Computed values

YVN2 (space group P63/mmc) was studied in DFT-HSE06, where its maximum absolute site-projected moment within V spheres equals 1.25 μB.
Within DFT-HSE06, KCoO2 (space group P4/nmm, tetragonal) is found to have a maximum absolute site-projected moment within Co spheres of 2.76 μB and a maximum absolute site-projected moment within O spheres of 0.42 μB.
PbCr3(BO3)4 (space group R32, rhombohedral) was studied in DFT-HSE06, where its maximum absolute site-projected moment within Cr spheres equals 2.40 μB and its maximum absolute site-projected moment within Pb spheres equals 0.16 μB.
KCuIrBr6 (space group C2) was studied in DFT-HSE06, where its maximum absolute site-projected moment within Cu spheres equals 0.60 μB.
Within DFT-HSE06, Sr7CaCo3Fe5O24 (space group Cm, monoclinic) is found to have a maximum absolute site-projected moment within Fe spheres of 3.51 μB, a maximum absolute site-projected moment within Co spheres of 2.66 μB and a maximum absolute site-projected moment within O spheres of 0.21 μB.
Within DFT-HSE06, V3O2F6 (space group P-1) is found to have a maximum absolute site-projected moment within V spheres of 1.56 μB.
Within DFT-HSE06, CaMn3O5 (space group P21/m, monoclinic) is found to have a maximum absolute site-projected moment within Mn spheres of 3.72 μB.
Ba4LaZr3O12 (space group Im-3m, cubic) was studied in DFT-HSE06, where its maximum absolute site-projected moment within O spheres equals 0.13 μB.